Simulation summary

[DFT (PBE)] tetragonal Sr2HfRuO6 in I4/m, tetragonal: length of lattice vector a = 5.685 angstrom, c-axis length = 8.131 angstrom